Calculated properties

SnSrO₃ [No. 74], ε_biax = +2% in the (100) plane, all other strains zero
functional: SevenNet-l3i5 (machine-learned potential)
elastic strain energy: 11.51 meV/atom
⟨σ∥⟩ (tension positive): 6.391 GPa

Hf2Zr2Se7Te [Pm], +1.5% uniaxial strain along [100], other dimensions held
functional: MACE-MPA-0+D3(BJ) (machine-learned potential)
elastic strain energy: 1.803 meV/atom
uniaxial stress (tension positive): 1.511 GPa

TiSn₂O₄ [No. 135], +3% [110] uniaxial strain, lateral dimensions fixed
functional: PET-OMAD-S (machine-learned potential)
elastic strain energy: 4.545 meV/atom
uniaxial stress (tension positive): 3.017 GPa

AuAg₇Ca₂P₄ [No. 6], under biaxial strain of +2.4% in the (001) plane
functional: SevenNet-l3i5 (machine-learned potential)
elastic strain energy: 6.247 meV/atom
⟨σ∥⟩ (tension positive): 2.132 GPa

rhombohedral Sb, [112̄0]–[0001] shear strain: +1.5%
functional: BEEF-vdW
elastic strain energy: 0.490 meV/atom
shear component of the stress tensor: 0.310 GPa

PbMgSn3Se2Te3 [Amm2], -0.5% biaxial strain in the (001) plane
functional: PBEsol
remark: doubtful
elastic strain energy: 0.767 meV/atom

C3H3N7O3 [P-1], +1.6% biaxial strain in the (100) plane, other dimensions held
functional: PET-MAD-S 1.6+D3(BJ) (machine-learned potential)
elastic strain energy: 0.492 meV/atom
⟨σ∥⟩ (tension positive): 0.413 GPa

SiO2 [I41/amd], +0.5% uniaxial strain along [100]
functional: BKS (force field)
elastic strain energy: 0.201 meV/atom
uniaxial stress (tension positive): 0.621 GPa

Ti₆ZrC₂N₅ [No. 8], under uniaxial strain of -1% in the [010] direction
functional: PET-OMat-S (machine-learned potential)
elastic strain energy: 1.523 meV/atom
uniaxial stress (tension positive): -4.885 GPa

AlGa₄Co₅ [No. 123], under uniaxial strain of -1.5% in the [110] direction
functional: HSE06
elastic strain energy: 2.400 meV/atom
uniaxial stress (tension positive): -4.451 GPa

W4BC [P2/c], +0.75% biaxial strain in the (100) plane
functional: CHGNet 0.3.0 (machine-learned potential)
elastic strain energy: 0.743 meV/atom
⟨σ∥⟩ (tension positive): 1.206 GPa

Ni₂PtCoSi₄ [No. 6], +2% [100] uniaxial strain, lateral dimensions fixed
functional: GFN1-xTB (tight binding)
remark: doubtful: it relaxed to a cell whose proportions differ from the given one's by over 8%
elastic strain energy: 3.308 meV/atom
uniaxial stress (tension positive): 3.545 GPa